r²SCAN run on low quartz (silica), chromium substituting for silicon finished: local moment on the Cr atom (charge 0, in its PAW sphere) = 1.72 μB, local moment on the Cr atom (charge -1, in its PAW sphere) = 2.57 μB, local moment on the Cr atom (charge -2, in its PAW sphere) = 3.29 μB
r²SCAN run on ordered In₀.₁₂₅Al₀.₈₇₅N in Cm, No. 8, chromium substituting for aluminum, an ordered alloy, on the 4b site with 4 N neighbours at a mean 1.89 Å finished: local moment on the Cr atom (charge +1, in its PAW sphere) = 1.83 μB, local moment on the Cr atom (charge 0, in its PAW sphere) = 2.53 μB, local moment on the Cr atom (charge -1, in its PAW sphere) = 3.05 μB